## the reaction CH3CH(O)CH2NC* → CH2CH(O)CH2NC* + H* on Ni-terminated δ-Ni2Si(100) (axes b < a < c)
RPBE//rev-vdW-DF2 results
activation barrier from the adsorbed reactant: 0.98 eV